Simulation summary

CaCrAs$_2$ in R$\bar{3}$m by r2SCAN → ε$_2$ at 3 eV excluding the intraband (Drude) term 9.9, ε$_2$ at 5 eV excluding the intraband (Drude) term 8.4
SrLa2SnO in P4/mmm by r²SCAN+rVV10 → mean Sr Bader volume 19.3 Å^3, mean La Bader volume 25.5 Å^3, mean Sn Bader volume 45.9 Å^3, mean O Bader volume 13.3 Å^3
Rh2VAl in I4/mmm by r2SCAN → ε$_2$ at 3 eV excluding the intraband (Drude) term 20, ε$_2$ at 5 eV excluding the intraband (Drude) term 8.8
Sc$_5$RuRh$_4$ in P4/mmm by r2SCAN → V/N 16 A^3/atom
CsMnAs in P4/nmm by r²SCAN+rVV10 → elastic modulus c$_{11}$ 66.6 GPa, elastic modulus c$_{12}$ 4.7 GPa, elastic modulus c$_{13}$ 15.9 GPa, elastic modulus c$_{33}$ 28.0 GPa, elastic modulus c$_{44}$ 17.4 GPa, elastic modulus c$_{66}$ 29.7 GPa
RbNaZrO$_3$ in C2/c by r2SCAN → minimum Zr–O interatomic distance 1.91 angstrom, minimum Na–O interatomic distance 2.31 angstrom, minimum Rb–O interatomic distance 2.97 angstrom
CdBeSe$_2$ in Cm by r2SCAN → Cd 4d electron count per atom (filled states) 10, occupied Cd 4d band center relative to the valence band maximum -8.15 eV, Se 4p electron count per atom (filled states) 4.8, occupied Se 4p band center relative to the valence band maximum -2.55 eV
LaNi$_2$Si in R$\bar{3}$m by r2SCAN (remark: metallic, and in good metals electrons carry most of the heat) → Wiedemann–Franz electronic thermal conductivity at room temperature 45 W/(m·K), bulk/shear modulus ratio 3.83, longitudinal elastic wave velocity (v$_l$) 4.64 km s⁻¹, transverse speed of sound 2.04 km s⁻¹, mean sound velocity v$_m$ 2.31 km s⁻¹, Debye temperature T$_D$ 265 K, minimum phonon thermal conductivity 0.72 W/(m·K)
Ag$_4$GeTe$_3$ in Cc by r²SCAN+rVV10 → principal EFG component V$_{zz}$ at the Ge site -6.35 ×10²¹ V/m², η$_Q$(Ge) 0.77, Ge quadrupolar coupling constant C$_Q$ (absolute value) 30.1 MHz, highest Ge NQR frequency 4.76 MHz
CdRbSbBr6 in P312 by r²SCAN+rVV10 → Sb 5p electron count per atom (filled states) 2.1, Br 4p electron count per atom (filled states) 5.5, occupied Br 4p band center relative to the valence band maximum -1.82 eV
Tm$_2$YbSe$_4$ in Pnma by r²SCAN+rVV10 → Tm 5d electron count per atom (filled states) 1.8, Yb 5d electron count per atom (filled states) 1.6, Yb 4f electron count per atom (filled states) 13.6, DOS-weighted average of E − E$_F$ over occupied Yb 4f states -0.09 eV, Se 4p electron count per atom (filled states) 4.7, DOS-weighted average of E − E$_F$ over occupied Se 4p states -3.86 eV
C$_{26}$H$_{30}$N$_{12}$O$_8$ in P$\bar{1}$ by r²SCAN+rVV10 → formation energy from the elements -0.3 eV/atom
Tl$_9$CmTe$_6$ in I4/m by r²SCAN+rVV10 → convex hull distance ΔE$_{hull}$ 0.0 meV per atom, cohesive energy (E$_{coh}$) 3.08 eV/atom, density ρ 9.09 g cm⁻³, total magnetization 0.00 μB per formula unit, ΔE$_f$ with SOC -0.492 eV/atom
ZnIn$_2$SnO$_6$ in R3 by r2SCAN → mean Bader effective charge Q$_B$ of Zn 1.37 e, mean Bader effective charge Q$_B$ of In 1.97 e, mean Bader effective charge Q$_B$ of Sn 2.52 e, mean Bader effective charge Q$_B$ of O -1.30 e
YSc$_2$Ga$_2$ in P4/mbm by r2SCAN → mean Y spin magnetic moment including the spin polarization it induces 0.14 μB
CaMn$_2$HfO$_6$ in R3 by r²SCAN+U → mean Ca Bader volume 11.5 Å^3, mean Mn Bader volume 8.2 Å^3, mean Hf Bader volume 10.4 Å^3, mean O Bader volume 13.0 Å^3
V3FePt12 in P4/mmm by r2SCAN → resistivity × MFP, worst axis 23.7 ×10⁻¹⁶ Ω m², spin polarisation of the current 9 %
CoRuZnGe in F$\bar{4}$3m by r2SCAN → modulus of rigidity 85.0 GPa, tensile modulus 221 GPa, Poisson's ratio 0.30, density ρ 9.84 g cm⁻³, modulus of hydrostatic compression 185 GPa, universal elastic anisotropy index 0.06
K$_5$CaTaP$_4$ in Cc by r²SCAN+rVV10 → principal EFG component V$_{zz}$ at the Ca site -2.77 ×10²¹ V/m², η$_Q$(Ca) 0.50, Ca quadrupolar coupling constant C$_Q$ (absolute value) 2.73 MHz, highest Ca NQR frequency 0.570 MHz, principal EFG component V$_{zz}$ at the Ta site 4.07 ×10²¹ V/m², η$_Q$(Ta) 0.87
Mo$_3$Mn in Pm$\bar{3}$n by r2SCAN → bulk modulus 224 GPa
CsLaTeCl$_2$ in Cmcm by r²SCAN+rVV10 → occupied Te 5s band center relative to the valence band maximum -9.30 eV, Te 5p electron count per atom (filled states) 4.7, occupied Te 5p band center relative to the valence band maximum -0.81 eV, Cl 3p electron count per atom (filled states) 5.6, occupied Cl 3p band center relative to the valence band maximum -2.29 eV
Eu2SiS4 in P21/m by r2SCAN → bulk modulus 40 GPa
Bi2ZnFeO6 in R3 by r²SCAN+U → splitting between the top valence band and the next same-spin band 0.03 eV
Nb$_2$Rh$_6$B in Fm$\bar{3}$m by r2SCAN → mean Bader effective charge Q$_B$ of Nb 1.52 e, mean Bader effective charge Q$_B$ of Rh -0.54 e, mean Bader effective charge Q$_B$ of B 0.23 e